Computed values

Formula  Symmetry  Method  Remark  E_f [eV per atom]
Rb6AuCuO2  P-6m2, hexagonal  MACE-MPA-0 (machine-learned potential)  -  -0.57
ordered AgAuTe0.5Se0.5  Amm2, orthorhombic  PBE  -  0.00
VCrMo4N6  P3m1  LDA  doubtful: it includes the strain energy of another functional's geometry  -1.18
ScNbInC  P-6m2  PET-OMat-S (machine-learned potential)  -  -0.55
AlRe3  R-3m, rhombohedral  TPSS  doubtful: it includes the strain energy of another functional's geometry  0.08
Hg2ZnTe3  P3m1, trigonal  PBEsol  -  -0.21
VMoSe3Te  P3m1, trigonal  PBE+D3(BJ)  -  -0.57
ordered SnS0.6Se1.4  Cm, monoclinic  optB86b-vdW  doubtful: it includes the strain energy of another functional's geometry  -0.42
La2FeAlO6  P4/mmm, tetragonal  LDA  -  -3.24
Co2Ni  I4/mcm, tetragonal  SCAN  doubtful: it includes the strain energy of another functional's geometry  0.20
Pb4Sn3S5Se2  R3m, rhombohedral  LAK  doubtful: it includes the strain energy of another functional's geometry  -0.58
Y3GaN4  R-3m, rhombohedral  WC  -  -1.60